Calculated properties

Formula & Space group & Functional & Heat of formation [eV/atom] \\
\hline
CsCaICl$_{2}$ & Cmcm & r2SCAN+rVV10 & -2.36 \\